Relaxed structures from a DFT study of the etch step (*N)2SiF2 + HBr(g) → (*N)SiBrF2 + *NH (HBr breaking the Si-N back bond; once the site has reacted with 1 HF; the site also has a dative bond to *NH2) on β-Si3N4(0001) with 6.0 NH2 and 6.0 NH per nm²

They can include metastable forms and reference structures, such as a clean host or a free molecule. Learned potentials proposed many of the starting structures, and made any amorphous part.

A slab (BrF2H45N68Si45), relaxed in r2SCAN+rVV10 with the first 60 atoms held:
161
Lattice="13.1581 0 0 -6.5791 11.3953 0 0 0 25" pbc="T T F"
H 10.907 0.976 6
H 6.859 1.361 6
H 1.971 1.461 6
H 4.328 4.775 6
H 0.28 5.159 6
H 8.55 5.26 6
H -2.251 8.573 6
H 6.859 8.958 6
H 1.971 9.058 6
H 4.546 1.866 6.36
H -0.657 2.727 6.36
H 9.269 3.005 6.359
H -2.033 5.664 6.36
H 5.922 6.525 6.36
H 2.689 6.803 6.359
H 4.546 9.463 6.36
H -0.657 10.323 6.36
H -3.89 10.602 6.359
N 8.772 0 7.197
Si 10.487 0.212 7.197
Si 7.731 1.379 7.197
Si 1.52 2.207 7.197
N -0.203 2.392 7.197
N 4.609 2.426 7.197
N 8.752 2.779 7.197
N 2.193 3.798 7.197
Si 3.908 4.011 7.197
Si 1.152 5.177 7.197
Si 8.099 6.006 7.197
N -1.97 6.225 7.197
N 6.376 6.191 7.197
N 2.173 6.577 7.197
N -4.386 7.597 7.197
Si -2.672 7.809 7.197
Si 7.731 8.975 7.197
Si 1.52 9.804 7.197
N -0.203 9.989 7.197
N 4.609 10.023 7.197
N -4.406 10.375 7.197
N 4.386 0 8.649
N 10.985 1.02 8.649
N 1.97 1.372 8.649
N 6.783 1.406 8.649
Si 5.059 1.591 8.649
Si -1.152 2.42 8.649
Si 9.251 3.586 8.649
N -2.193 3.799 8.649
N 4.406 4.818 8.649
N 0.203 5.205 8.649
N 8.549 5.171 8.649
Si -1.52 5.389 8.649
Si 5.427 6.218 8.649
Si 2.672 7.384 8.649
N 4.386 7.597 8.649
N -2.173 8.617 8.649
N 1.97 8.969 8.649
N 6.782 9.003 8.649
Si 5.059 9.188 8.649
Si -1.152 10.017 8.649
Si -3.908 11.183 8.649
N 8.771 0.006 10.125
Si 10.491 0.202 10.099
Si 7.739 1.396 10.101
Si 1.499 2.212 10.095
N -0.224 2.402 10.09
N 4.632 2.423 10.088
N 8.76 2.798 10.097
Si 3.916 4 10.117
Si 1.157 5.19 10.123
Si 8.083 6.002 10.101
N -1.937 6.213 10.101
N 6.356 6.181 10.095
N 2.178 6.593 10.096
N 8.774 7.588 10.13
Si -2.661 7.794 10.103
Si 7.743 8.982 10.101
Si 1.509 9.812 10.096
N -0.214 9.983 10.092
N 4.619 10.014 10.092
N -4.382 10.367 10.09
N 2.194 3.802 10.182
N 2.005 1.33 11.45
Si 5.072 1.568 11.532
Si 2.678 7.421 11.538
N 1.962 8.987 11.55
Si -3.891 11.173 11.549
N 10.984 1.004 11.552
N 6.794 1.422 11.554
Si -1.168 2.41 11.551
Si 9.248 3.608 11.558
N -2.189 3.805 11.649
N 4.396 4.806 11.59
N 0.243 5.21 11.611
N 8.532 5.181 11.557
Si -1.493 5.384 11.566
Si 5.414 6.219 11.555
N 4.394 7.613 11.639
N -2.164 8.597 11.556
N 6.807 9.036 11.56
Si 5.088 9.201 11.555
Si -1.147 9.992 11.557
N -2.172 11.374 11.65
H 2.188 1.942 12.236
N -0.183 2.445 12.924
N 4.498 2.43 12.882
N 8.75 2.731 12.939
N -2.066 6.246 12.925
N 6.44 6.272 12.911
N 2.208 6.538 12.917
N -0.146 9.997 12.94
N 4.571 10.067 12.935
Si 10.473 0.239 13.023
Si 7.716 1.369 13.02
Si 8.126 6.042 13.007
Si -2.684 7.841 13.024
Si 7.725 9 13.035
Si 1.548 9.809 13.018
N -4.424 10.382 12.971
Si 4.004 4.038 13.101
Si 1.148 5.212 13.106
N 8.767 0.006 13.182
H 0.375 1.646 13.177
N -4.385 7.632 13.184
H 9.505 2.68 13.622
H -2.533 5.616 13.579
H 2.908 6.631 13.643
H 6.099 6.934 13.606
H 4.196 9.431 13.637
H -0.505 10.657 13.627
H 4.299 1.813 13.658
H -0.505 2.976 13.718
N 2.305 3.974 13.651
H -3.708 10.382 13.695
H -0.726 5.887 14.297
N 6.707 1.316 14.422
H 5.737 4.886 14.431
N 8.666 5.2 14.414
N 0.084 5.295 14.447
N -2.22 8.719 14.433
N 6.717 8.902 14.439
N 2.104 8.975 14.432
N 10.868 1.119 14.456
H 8.387 4.237 14.535
N 4.761 4.636 14.516
H 6.111 2.106 14.631
H 1.695 8.071 14.624
H -1.239 8.897 14.582
H 6.095 9.682 14.602
H 11.822 1.334 14.701
H 4.291 5.301 15.113
Si 2.119 3.245 15.161
H 10.348 0.828 15.272
H 7.178 1.006 15.261
H 8.622 5.717 15.28
H -2.676 8.422 15.285
H 7.233 8.683 15.281
H 2.101 9.546 15.266
F 3.167 2.073 15.387
H 0.491 5.47 15.355
F 0.744 2.518 15.467
Br 2.356 4.575 16.942

A slab (BrF2H45N68Si45), relaxed in r2SCAN+rVV10 with the first 60 atoms held:
161
Lattice="13.1581 0 0 -6.5791 11.3953 0 0 0 25" pbc="T T F"
H 10.907 0.976 6
H 6.859 1.361 6
H 1.971 1.461 6
H 4.328 4.775 6
H 0.28 5.159 6
H 8.55 5.26 6
H -2.251 8.573 6
H 6.859 8.958 6
H 1.971 9.058 6
H 4.546 1.866 6.36
H -0.657 2.727 6.36
H 9.269 3.005 6.359
H -2.033 5.664 6.36
H 5.922 6.525 6.36
H 2.689 6.803 6.359
H 4.546 9.463 6.36
H -0.657 10.323 6.36
H -3.89 10.602 6.359
N 8.772 0 7.197
Si 10.487 0.212 7.197
Si 7.731 1.379 7.197
Si 1.52 2.207 7.197
N -0.203 2.392 7.197
N 4.609 2.426 7.197
N 8.752 2.779 7.197
N 2.193 3.798 7.197
Si 3.908 4.011 7.197
Si 1.152 5.177 7.197
Si 8.099 6.006 7.197
N -1.97 6.225 7.197
N 6.376 6.191 7.197
N 2.173 6.577 7.197
N -4.386 7.597 7.197
Si -2.672 7.809 7.197
Si 7.731 8.975 7.197
Si 1.52 9.804 7.197
N -0.203 9.989 7.197
N 4.609 10.023 7.197
N -4.406 10.375 7.197
N 4.386 0 8.649
N 10.985 1.02 8.649
N 1.97 1.372 8.649
N 6.783 1.406 8.649
Si 5.059 1.591 8.649
Si -1.152 2.42 8.649
Si 9.251 3.586 8.649
N -2.193 3.799 8.649
N 4.406 4.818 8.649
N 0.203 5.205 8.649
N 8.549 5.171 8.649
Si -1.52 5.389 8.649
Si 5.427 6.218 8.649
Si 2.672 7.384 8.649
N 4.386 7.597 8.649
N -2.173 8.617 8.649
N 1.97 8.969 8.649
N 6.782 9.003 8.649
Si 5.059 9.188 8.649
Si -1.152 10.017 8.649
Si -3.908 11.183 8.649
N 8.771 0.005 10.12
Si 10.49 0.198 10.1
Si 7.737 1.394 10.101
Si 1.508 2.214 10.094
N -0.219 2.4 10.096
N 4.633 2.417 10.095
N 8.761 2.796 10.097
Si 3.929 3.997 10.121
Si 1.168 5.187 10.091
Si 8.084 6.006 10.1
N -1.949 6.211 10.101
N 6.356 6.181 10.094
N 2.178 6.595 10.1
N -4.384 7.592 10.126
Si -2.663 7.796 10.104
Si 7.74 8.983 10.102
Si 1.508 9.812 10.097
N -0.214 9.985 10.091
N 4.62 10.009 10.096
N -4.39 10.375 10.092
N 2.203 3.804 10.169
N 2.013 1.347 11.462
Si 5.071 1.566 11.549
N 0.227 5.186 11.549
N 10.975 1.003 11.554
N 6.793 1.424 11.554
Si -1.168 2.404 11.551
Si 9.247 3.605 11.557
N 4.41 4.794 11.594
N 8.554 5.185 11.551
Si -1.502 5.384 11.563
Si 5.418 6.211 11.56
Si 2.662 7.423 11.554
N -2.155 8.591 11.556
N 1.96 8.991 11.551
N 6.808 9.022 11.561
Si 5.088 9.186 11.559
Si -1.148 9.99 11.558
Si -3.894 11.178 11.552
N -2.19 3.799 11.663
N 4.382 7.598 11.654
N -2.175 11.372 11.651
H 2.257 1.973 12.226
N 4.51 2.412 12.919
N 8.742 2.732 12.938
N 6.468 6.275 12.897
N -0.149 9.991 12.942
N 4.58 10.059 12.937
Si 10.464 0.218 13.017
Si 7.712 1.367 13.02
N -0.199 2.44 12.961
Si 1.185 5.152 12.966
Si 8.149 6.039 13.004
N -1.97 6.254 12.96
N 2.122 6.575 12.95
Si -2.645 7.835 13.037
Si 7.741 8.983 13.032
Si 1.543 9.808 13.024
N -4.426 10.376 12.964
H 0.465 1.681 13.056
Si 3.997 4.027 13.107
N 8.76 0.007 13.163
N -4.351 7.623 13.177
N 2.296 3.954 13.504
H 9.478 2.724 13.639
H -2.417 5.642 13.642
H 2.892 6.514 13.616
H 6.11 6.916 13.604
H 4.2 9.428 13.641
H -0.51 10.647 13.633
H 4.19 1.797 13.658
H -3.718 10.388 13.695
H -0.796 2.454 13.777
N 6.716 1.3 14.426
H -0.606 4.476 14.434
N 4.659 4.897 14.427
H 5.647 5.093 14.42
N 8.692 5.197 14.415
N -2.216 8.73 14.444
N 6.74 8.876 14.437
N 2.132 9.012 14.437
N 10.868 1.062 14.474
N 0.29 4.942 14.514
H 6.072 2.054 14.614
H 8.348 4.258 14.557
H 1.845 8.068 14.642
H -1.24 8.907 14.627
H 6.108 9.645 14.607
H 11.798 1.006 14.866
H 0.146 5.781 15.066
H 10.196 0.919 15.215
Si 1.798 3.763 15.16
H 7.176 0.997 15.273
H 8.637 5.735 15.269
H -2.71 8.467 15.285
H 7.244 8.643 15.281
H 2.175 9.578 15.271
H 4.323 4.68 15.353
F 3.009 2.736 15.578
F 2.231 4.961 16.152
Br 0.292 2.465 16.313

A slab (BrF2H45N68Si45), relaxed in r2SCAN+rVV10 with the first 60 atoms held:
161
Lattice="13.1581 0 0 -6.5791 11.3953 0 0 0 25" pbc="T T F"
H 10.907 0.976 6
H 6.859 1.361 6
H 1.971 1.461 6
H 4.328 4.775 6
H 0.28 5.159 6
H 8.55 5.26 6
H -2.251 8.573 6
H 6.859 8.958 6
H 1.971 9.058 6
H 4.546 1.866 6.36
H -0.657 2.727 6.36
H 9.269 3.005 6.359
H -2.033 5.664 6.36
H 5.922 6.525 6.36
H 2.689 6.803 6.359
H 4.546 9.463 6.36
H -0.657 10.323 6.36
H -3.89 10.602 6.359
N 8.772 0 7.197
Si 10.487 0.212 7.197
Si 7.731 1.379 7.197
Si 1.52 2.207 7.197
N -0.203 2.392 7.197
N 4.609 2.426 7.197
N 8.752 2.779 7.197
N 2.193 3.798 7.197
Si 3.908 4.011 7.197
Si 1.152 5.177 7.197
Si 8.099 6.006 7.197
N -1.97 6.225 7.197
N 6.376 6.191 7.197
N 2.173 6.577 7.197
N -4.386 7.597 7.197
Si -2.672 7.809 7.197
Si 7.731 8.975 7.197
Si 1.52 9.804 7.197
N -0.203 9.989 7.197
N 4.609 10.023 7.197
N -4.406 10.375 7.197
N 4.386 0 8.649
N 10.985 1.02 8.649
N 1.97 1.372 8.649
N 6.783 1.406 8.649
Si 5.059 1.591 8.649
Si -1.152 2.42 8.649
Si 9.251 3.586 8.649
N -2.193 3.799 8.649
N 4.406 4.818 8.649
N 0.203 5.205 8.649
N 8.549 5.171 8.649
Si -1.52 5.389 8.649
Si 5.427 6.218 8.649
Si 2.672 7.384 8.649
N 4.386 7.597 8.649
N -2.173 8.617 8.649
N 1.97 8.969 8.649
N 6.782 9.003 8.649
Si 5.059 9.188 8.649
Si -1.152 10.017 8.649
Si -3.908 11.183 8.649
Si 10.499 0.189 10.098
Si 7.751 1.374 10.075
Si 1.509 2.19 10.149
N -0.221 2.401 10.088
N 4.625 2.424 10.087
N 8.763 2.784 10.099
N 2.192 3.785 10.124
Si 3.905 4.004 10.097
Si 1.161 5.173 10.099
Si 8.086 6.012 10.101
N -1.947 6.222 10.099
N 6.363 6.187 10.091
N 2.172 6.584 10.092
N -4.38 7.598 10.116
Si -2.663 7.807 10.106
Si 7.742 8.987 10.099
Si 1.507 9.795 10.103
N -0.218 10 10.102
N 4.622 10.005 10.096
N -4.403 10.397 10.108
N 2.204 11.386 10.116
N 6.804 1.365 11.521
Si 5.084 1.597 11.534
Si -1.208 2.422 11.491
N 4.389 4.818 11.539
N 6.788 8.971 11.539
Si 5.079 9.158 11.546
N 4.369 0.028 11.638
N 10.995 0.991 11.563
N 1.894 1.383 11.636
Si 9.232 3.613 11.556
N 10.95 3.815 11.636
N 0.224 5.169 11.561
N 8.528 5.177 11.553
Si -1.491 5.4 11.56
Si 5.418 6.199 11.552
Si 2.664 7.385 11.556
N 4.381 7.582 11.646
N -2.182 8.622 11.561
N 1.972 8.969 11.55
Si -1.176 10.033 11.561
Si -3.94 11.22 11.585
Si 7.778 1.317 12.925
N -0.227 2.435 12.944
N 4.719 2.522 12.93
N 8.724 2.72 12.931
N 6.413 6.17 12.94
N -1.989 6.271 12.948
N 2.161 6.51 12.941
N -0.164 10.034 12.947
N 4.588 10.015 12.939
N -4.453 10.293 12.932
Si 10.496 0.177 13.028
Si 3.919 4.04 13.012
Si 1.177 5.118 13.022
Si 8.107 5.989 13.032
Si -2.703 7.827 13.014
Si 7.7 8.927 13.013
Si 1.522 9.776 13.02
N 8.76 7.581 13.128
N 2.205 11.365 13.138
N 2.223 3.75 13.172
Si 1.594 2.138 13.282
H -0.393 3.328 13.449
H -0.764 1.806 13.607
H 4.247 1.888 13.571
H -2.441 5.634 13.607
H 2.91 6.487 13.634
H 6.053 6.806 13.649
H 4.172 9.38 13.619
H -0.718 9.693 13.74
H 9.245 2.912 13.783
H -4.128 10.685 13.803
F 2.802 1.178 13.959
H 6.04 2.127 14.266
N 11.134 0.952 14.425
N 6.766 1.413 14.431
N 4.309 4.934 14.434
N 0.152 4.965 14.388
N 8.717 5.238 14.445
N 6.733 8.826 14.433
N 2.064 8.981 14.44
N -2.138 8.618 14.461
H 6.306 0.525 14.627
H -0.578 5.624 14.593
H 1.781 8.032 14.629
H 6.066 9.55 14.639
H 5.279 5.101 14.654
H 8.431 4.353 14.849
F 0.993 2.07 14.857
H 11.749 0.396 15.003
H 10.523 1.499 15.039
H -1.524 8.061 15.04
H -2.832 9.062 15.045
H 7.397 1.697 15.243
H 0.484 4.453 15.192
H 8.934 5.875 15.199
H 3.795 4.64 15.254
H 7.201 8.499 15.266
H 2.112 9.544 15.278
Br 8.882 2.474 16.492

A slab (BrF2H45N68Si45), relaxed in r2SCAN+rVV10 with the first 60 atoms held:
161
Lattice="13.1581 0 0 -6.5791 11.3953 0 0 0 25" pbc="T T F"
H 10.907 0.976 6
H 6.859 1.361 6
H 1.971 1.461 6
H 4.328 4.775 6
H 0.28 5.159 6
H 8.55 5.26 6
H -2.251 8.573 6
H 6.859 8.958 6
H 1.971 9.058 6
H 4.546 1.866 6.36
H -0.657 2.727 6.36
H 9.269 3.005 6.359
H -2.033 5.664 6.36
H 5.922 6.525 6.36
H 2.689 6.803 6.359
H 4.546 9.463 6.36
H -0.657 10.323 6.36
H -3.89 10.602 6.359
N 8.772 0 7.197
Si 10.487 0.212 7.197
Si 7.731 1.379 7.197
Si 1.52 2.207 7.197
N -0.203 2.392 7.197
N 4.609 2.426 7.197
N 8.752 2.779 7.197
N 2.193 3.798 7.197
Si 3.908 4.011 7.197
Si 1.152 5.177 7.197
Si 8.099 6.006 7.197
N -1.97 6.225 7.197
N 6.376 6.191 7.197
N 2.173 6.577 7.197
N -4.386 7.597 7.197
Si -2.672 7.809 7.197
Si 7.731 8.975 7.197
Si 1.52 9.804 7.197
N -0.203 9.989 7.197
N 4.609 10.023 7.197
N -4.406 10.375 7.197
N 4.386 0 8.649
N 10.985 1.02 8.649
N 1.97 1.372 8.649
N 6.783 1.406 8.649
Si 5.059 1.591 8.649
Si -1.152 2.42 8.649
Si 9.251 3.586 8.649
N -2.193 3.799 8.649
N 4.406 4.818 8.649
N 0.203 5.205 8.649
N 8.549 5.171 8.649
Si -1.52 5.389 8.649
Si 5.427 6.218 8.649
Si 2.672 7.384 8.649
N 4.386 7.597 8.649
N -2.173 8.617 8.649
N 1.97 8.969 8.649
N 6.782 9.003 8.649
Si 5.059 9.188 8.649
Si -1.152 10.017 8.649
Si -3.908 11.183 8.649
Si 10.494 0.192 10.094
Si 7.747 1.371 10.092
Si 1.514 2.192 10.142
N -0.217 2.397 10.084
N 4.632 2.423 10.094
N 8.767 2.78 10.093
N 2.196 3.785 10.118
Si 3.911 4.002 10.104
Si 1.164 5.169 10.096
Si 8.084 6.011 10.102
N -1.95 6.218 10.096
N 6.36 6.2 10.1
N 2.169 6.585 10.09
N -4.384 7.602 10.13
Si -2.661 7.802 10.107
Si 7.745 8.995 10.091
Si 1.499 9.795 10.102
N -0.223 9.986 10.098
N 4.624 10.008 10.1
N -4.397 10.397 10.103
N 2.204 11.38 10.115
N 6.823 1.368 11.541
Si -1.196 2.419 11.488
Si 9.24 3.607 11.542
N 4.378 4.831 11.545
N 4.392 0.027 11.645
N 11.001 0.987 11.561
N 1.9 1.374 11.615
Si 5.112 1.607 11.551
N -2.198 3.807 11.622
N 0.226 5.161 11.555
N 8.537 5.181 11.552
Si -1.488 5.389 11.552
Si 5.404 6.208 11.558
Si 2.649 7.381 11.557
N 4.368 7.596 11.647
N -2.17 8.601 11.564
N 1.94 8.96 11.556
N 6.787 9.001 11.551
Si 5.064 9.167 11.55
Si -1.176 10.019 11.56
Si -3.913 11.234 11.571
N -0.202 2.415 12.934
N 4.779 2.562 12.921
N 8.77 2.703 12.912
N -1.998 6.247 12.937
N 6.421 6.226 12.929
N 2.158 6.501 12.941
Si 7.791 8.923 12.943
N -4.405 10.298 12.917
Si 10.453 0.196 13.012
Si 7.73 1.353 13.016
Si 3.933 4.034 13.03
Si 1.182 5.102 13.013
Si 8.105 5.98 13.032
Si -2.661 7.82 13.036
Si 1.509 9.785 13.017
N -0.179 9.999 12.951
N 4.562 10.011 12.975
N 2.183 11.37 13.137
N 2.227 3.739 13.162
N 8.784 7.565 13.18
Si 1.646 2.113 13.271
H -0.381 3.288 13.466
H 3.982 9.384 13.548
H -0.685 1.742 13.574
H -2.369 5.614 13.643
H 2.922 6.457 13.618
H 4.532 1.942 13.683
H -3.74 10.385 13.68
H -0.536 10.641 13.655
H 9.167 3.086 13.759
H 5.975 6.501 13.802
F 2.868 1.189 13.906
H 5.899 9.613 14.142
N 11.116 0.958 14.419
N 0.147 4.957 14.383
N 8.624 5.122 14.444
N 2.122 8.974 14.408
N 6.79 9.17 14.45
N 6.811 1.306 14.47
N 4.254 4.925 14.456
N -2.258 8.688 14.463
H -0.489 5.702 14.618
H 1.853 8.017 14.582
H 6.242 2.095 14.737
H 8.012 4.343 14.663
H -1.287 8.876 14.659
F 1.015 1.983 14.832
H 10.638 1.728 14.864
H 5.156 5.152 14.855
H 7.282 9.836 15.044
H 11.515 0.36 15.128
H 6.59 8.319 15.065
H 0.544 4.51 15.198
H 3.598 4.767 15.208
H 8.532 5.747 15.245
H 7.289 0.914 15.269
H -2.751 8.39 15.294
H 2.168 9.511 15.262
Br 6.373 6.79 16.447

A slab (F2H44N68Si45), relaxed in r2SCAN+rVV10 with the first 60 atoms held:
159
Lattice="13.1581 0 0 -6.5791 11.3953 0 0 0 25" pbc="T T F"
H 10.907 0.976 6
H 6.859 1.361 6
H 1.971 1.461 6
H 4.328 4.775 6
H 0.28 5.159 6
H 8.55 5.26 6
H -2.251 8.573 6
H 6.859 8.958 6
H 1.971 9.058 6
H 4.546 1.866 6.36
H -0.657 2.727 6.36
H 9.269 3.005 6.359
H -2.033 5.664 6.36
H 5.922 6.525 6.36
H 2.689 6.803 6.359
H 4.546 9.463 6.36
H -0.657 10.323 6.36
H -3.89 10.602 6.359
N 8.772 0 7.197
Si 10.487 0.212 7.197
Si 7.731 1.379 7.197
Si 1.52 2.207 7.197
N -0.203 2.392 7.197
N 4.609 2.426 7.197
N 8.752 2.779 7.197
N 2.193 3.798 7.197
Si 3.908 4.011 7.197
Si 1.152 5.177 7.197
Si 8.099 6.006 7.197
N -1.97 6.225 7.197
N 6.376 6.191 7.197
N 2.173 6.577 7.197
N -4.386 7.597 7.197
Si -2.672 7.809 7.197
Si 7.731 8.975 7.197
Si 1.52 9.804 7.197
N -0.203 9.989 7.197
N 4.609 10.023 7.197
N -4.406 10.375 7.197
N 4.386 0 8.649
N 10.985 1.02 8.649
N 1.97 1.372 8.649
N 6.783 1.406 8.649
Si 5.059 1.591 8.649
Si -1.152 2.42 8.649
Si 9.251 3.586 8.649
N -2.193 3.799 8.649
N 4.406 4.818 8.649
N 0.203 5.205 8.649
N 8.549 5.171 8.649
Si -1.52 5.389 8.649
Si 5.427 6.218 8.649
Si 2.672 7.384 8.649
N 4.386 7.597 8.649
N -2.173 8.617 8.649
N 1.97 8.969 8.649
N 6.782 9.003 8.649
Si 5.059 9.188 8.649
Si -1.152 10.017 8.649
Si -3.908 11.183 8.649
Si 10.494 0.19 10.094
Si 7.744 1.373 10.093
Si 1.515 2.191 10.145
N -0.217 2.4 10.084
N 4.627 2.421 10.093
N 8.765 2.781 10.094
N 2.195 3.787 10.122
Si 3.91 4.001 10.098
Si 1.165 5.172 10.096
Si 8.084 6.015 10.097
N -1.95 6.219 10.095
N 6.361 6.193 10.092
N 2.172 6.587 10.093
N -4.384 7.601 10.125
Si -2.664 7.804 10.104
Si 7.742 8.995 10.103
Si 1.499 9.797 10.102
N -0.224 9.99 10.099
N 4.624 10.008 10.098
N -4.401 10.401 10.107
N 2.201 11.383 10.119
N 6.814 1.377 11.541
Si -1.201 2.421 11.484
Si 9.238 3.609 11.541
N 4.383 4.831 11.536
Si 5.41 6.21 11.548
N 10.99 0.998 11.558
N 1.904 1.384 11.626
Si 5.099 1.601 11.55
N -2.201 3.812 11.629
N 0.225 5.166 11.556
N 8.533 5.179 11.55
Si -1.49 5.396 11.551
Si 2.658 7.389 11.558
N -2.175 8.607 11.558
N 1.943 8.963 11.556
N 6.79 8.984 11.551
Si 5.079 9.174 11.555
Si -1.181 10.022 11.56
Si -3.933 11.224 11.587
N 4.379 0.024 11.657
N 4.377 7.597 11.653
N -0.207 2.423 12.934
N 4.751 2.554 12.923
N 8.75 2.718 12.916
N 6.413 6.198 12.934
N -2.003 6.261 12.93
N 2.161 6.51 12.943
N -0.171 10.005 12.942
N 4.572 10.039 12.946
N -4.454 10.305 12.931
Si 10.456 0.196 13.01
Si 7.722 1.356 13.013
Si 3.925 4.039 13.008
Si 1.18 5.116 13.013
Si 8.105 6.001 13.012
Si -2.683 7.834 13.025
Si 7.715 8.935 13.019
Si 1.52 9.793 13.016
N 2.226 3.754 13.174
N 8.775 7.577 13.182
N 2.182 11.384 13.151
Si 1.632 2.128 13.278
H -0.389 3.3 13.456
H -0.706 1.763 13.575
H -2.359 5.623 13.637
H 2.919 6.47 13.624
H 6.078 6.872 13.622
H 4.128 9.399 13.606
H -0.534 10.64 13.649
H 4.456 1.926 13.661
H -3.862 10.465 13.736
H 9.201 3.057 13.754
F 2.832 1.195 13.943
N 11.106 0.962 14.424
N 0.14 4.977 14.382
N 4.3 4.956 14.427
N 8.616 5.147 14.446
N -2.238 8.694 14.449
N 6.712 8.824 14.426
N 2.102 8.979 14.422
N 6.794 1.311 14.465
H 5.267 5.171 14.617
H -0.491 5.729 14.611
H 1.798 8.03 14.584
H -1.261 8.865 14.629
H 6.04 9.564 14.56
H 6.184 2.078 14.7
H 8.029 4.368 14.716
H 10.597 1.666 14.937
F 1.003 2.066 14.855
H 11.669 0.409 15.052
H 0.53 4.518 15.193
H 8.713 5.772 15.236
H 7.266 0.936 15.275
H 3.812 4.647 15.256
H -2.742 8.452 15.288
H 7.224 8.644 15.278
H 2.096 9.526 15.271

A slab (BrF2H45N68Si45), relaxed in r2SCAN+rVV10 with the first 60 atoms held:
161
Lattice="13.1581 0 0 -6.5791 11.3953 0 0 0 25" pbc="T T F"
H 10.907 0.976 6
H 6.859 1.361 6
H 1.971 1.461 6
H 4.328 4.775 6
H 0.28 5.159 6
H 8.55 5.26 6
H -2.251 8.573 6
H 6.859 8.958 6
H 1.971 9.058 6
H 4.546 1.866 6.36
H -0.657 2.727 6.36
H 9.269 3.005 6.359
H -2.033 5.664 6.36
H 5.922 6.525 6.36
H 2.689 6.803 6.359
H 4.546 9.463 6.36
H -0.657 10.323 6.36
H -3.89 10.602 6.359
N 8.772 0 7.197
Si 10.487 0.212 7.197
Si 7.731 1.379 7.197
Si 1.52 2.207 7.197
N -0.203 2.392 7.197
N 4.609 2.426 7.197
N 8.752 2.779 7.197
N 2.193 3.798 7.197
Si 3.908 4.011 7.197
Si 1.152 5.177 7.197
Si 8.099 6.006 7.197
N -1.97 6.225 7.197
N 6.376 6.191 7.197
N 2.173 6.577 7.197
N -4.386 7.597 7.197
Si -2.672 7.809 7.197
Si 7.731 8.975 7.197
Si 1.52 9.804 7.197
N -0.203 9.989 7.197
N 4.609 10.023 7.197
N -4.406 10.375 7.197
N 4.386 0 8.649
N 10.985 1.02 8.649
N 1.97 1.372 8.649
N 6.783 1.406 8.649
Si 5.059 1.591 8.649
Si -1.152 2.42 8.649
Si 9.251 3.586 8.649
N -2.193 3.799 8.649
N 4.406 4.818 8.649
N 0.203 5.205 8.649
N 8.549 5.171 8.649
Si -1.52 5.389 8.649
Si 5.427 6.218 8.649
Si 2.672 7.384 8.649
N 4.386 7.597 8.649
N -2.173 8.617 8.649
N 1.97 8.969 8.649
N 6.782 9.003 8.649
Si 5.059 9.188 8.649
Si -1.152 10.017 8.649
Si -3.908 11.183 8.649
Si 10.489 0.192 10.091
Si 7.743 1.372 10.092
Si 1.516 2.193 10.141
N -0.215 2.395 10.082
N 4.628 2.422 10.093
N 8.769 2.778 10.096
N 2.199 3.786 10.114
Si 3.913 4.003 10.103
Si 1.167 5.168 10.095
Si 8.089 6.008 10.106
N -1.953 6.222 10.096
N 6.363 6.198 10.104
N 2.172 6.584 10.092
N -4.387 7.602 10.127
Si -2.665 7.807 10.105
Si 7.743 8.995 10.09
Si 1.498 9.796 10.101
N -0.224 9.984 10.098
N 4.621 10.008 10.1
N -4.402 10.399 10.104
N 2.201 11.38 10.11
N 6.811 1.348 11.532
Si 5.107 1.602 11.548
Si -1.198 2.417 11.482
N 4.382 4.832 11.545
Si -1.486 5.386 11.542
N 6.784 9.003 11.55
N 4.383 0.025 11.645
N 10.991 0.994 11.556
N 1.897 1.38 11.617
Si 9.242 3.595 11.557
N -2.192 3.807 11.61
N 0.228 5.153 11.554
N 8.553 5.183 11.561
Si 5.414 6.206 11.566
Si 2.653 7.384 11.557
N -2.183 8.612 11.558
N 1.942 8.96 11.553
Si 5.061 9.172 11.554
Si -1.18 10.022 11.558
Si -3.92 11.238 11.571
N 4.374 7.596 11.657
N -0.207 2.408 12.937
N 4.766 2.555 12.916
N 8.769 2.711 12.937
N 6.43 6.212 12.945
N -1.975 6.267 12.92
N 2.156 6.513 12.944
Si 7.788 8.931 12.938
N -4.419 10.313 12.922
Si 10.442 0.21 13.009
Si 7.727 1.365 13.007
Si 3.931 4.031 13.023
Si 1.188 5.111 13.007
Si 8.12 5.989 13.038
Si -2.659 7.829 13.032
Si 1.506 9.791 13.011
N -0.186 9.994 12.952
N 4.561 10.023 12.977
N 2.225 3.747 13.139
N 2.175 11.375 13.119
N -4.37 7.581 13.153
Si 1.643 2.128 13.271
H -0.414 3.269 13.464
H -0.691 1.727 13.576
H 2.923 6.456 13.618
H 3.981 9.398 13.553
H -0.527 10.66 13.644
H 4.54 1.939 13.688
H 8.684 3.364 13.733
H -3.759 10.409 13.687
H -1.913 5.703 13.755
H 5.978 6.507 13.809
F 2.839 1.19 13.921
H 5.898 9.618 14.143
N 11.093 1 14.406
N 0.174 5 14.414
N 2.127 8.99 14.405
N 6.785 9.162 14.449
N 6.792 1.306 14.455
N 4.237 4.921 14.453
N 8.519 5.074 14.456
N -2.254 8.664 14.473
H 1.877 8.028 14.577
H 6.269 2.129 14.715
H -1.296 8.903 14.672
H 10.588 1.804 14.754
F 1.023 2.081 14.849
H -0.209 5.856 14.789
H 5.135 5.15 14.858
H 9.411 5.313 14.871
H 6.572 8.309 15.051
H 7.279 9.817 15.054
H 11.379 0.415 15.179
H 0.57 4.434 15.155
H 3.579 4.75 15.201
H 7.821 5.26 15.183
H 7.316 0.966 15.25
H -2.775 8.418 15.302
H 2.152 9.529 15.259
Br 6.288 6.771 16.445
